Calculated properties

1. Ru3IrNi2 in P3m1: hybrid DFT (HSE06) arithmetic mean of the Voigt and Reuss shear moduli 140.9 GPa, Hill Young's modulus EH 365.9 GPa, elastic tensor component C11 539.2 GPa, elastic tensor component C12 202.3 GPa, elastic tensor component C13 179.2 GPa, elastic tensor component C33 522.4 GPa
2. Cs2PuBrCl5 in Cm: DFT (PBEsol) arithmetic mean of the Voigt and Reuss shear moduli 5.73 GPa, Hill Young's modulus EH 14.91 GPa, highest Gamma-point phonon wavenumber of the calculated cell 282.6 cm-1, largest local spin magnetic moment μ_spin 3.969 μ_B, mixing energy relative to Cs2PuCl6 and Cs2PuBr6 in the P-3m1 structure 2.010 meV per atom, Poisson's ratio νH in the Hill approximation 0.301
3. CsGeSb in P3m1, #156: MACE-MPA-0 (machine-learned potential) arithmetic mean of the Voigt and Reuss shear moduli 15.85 GPa, Hill Young's modulus EH 40.81 GPa, elastic tensor component C11 53.04 GPa, elastic tensor component C12 14.90 GPa, elastic tensor component C13 24.38 GPa, elastic tensor component C33 56.67 GPa
4. tungsten diarsenide (WAs2) in P63/mmc, #194: hybrid DFT (HSE06) arithmetic mean of the Voigt and Reuss shear moduli 61.95 GPa, Hill Young's modulus EH 160.1 GPa, elastic tensor component C11 170.4 GPa, elastic tensor component C12 83.14 GPa, elastic tensor component C13 89.56 GPa, elastic tensor component C33 349.4 GPa